First-principles data

compound & symmetry & system & functional & result \\
\hline
orthorhombic Al6 Mn1 & Cmcm & uniaxial strain ∥ [010]: -2.4% & r²SCAN+rVV10 & density of states within about 0.4 eV of the Fermi energy 0.293 states/eV per atom; total energy per atom referenced to zero strain 5.377 meV per atom; axial stress under uniaxial loading (tensile positive) -4.797 GPa \\
tetragonal Hg3 Se5 Sn3 Te1 & P4mm & - & PBEsol & density of states within about 0.4 eV of the Fermi energy 0.317 states/eV per atom \\